crystal & space group & case & theory & remark & result \\
\hline
wurtzite AlP & - & (10$\bar{1}$0) slab, 16.7 Å thick & PBE+D3(BJ) & doubtful: it includes the strain energy of another functional's geometry & surface energy 1.08 J/m² \\
ThTi$_{2}$O$_{6}$ & C2/m & (010) slab, 7.6 Å thick & r²SCAN & - & electron affinity χ 3.14 eV \\
LiBeBO$_{3}$ & P$\bar{1}$ & (010) slab, 11.9 Å thick & GGA-PBE & - & ionization energy 5.67 eV \\
Ta$_{6}$CN$_{2}$ & P312 & neutral vacancy on the N sublattice (VN) (site 2 of 2), 27-atom simulation cell, with respect to the elemental phases & GGA-PBEsol & - & formation enthalpy 3.92 eV \\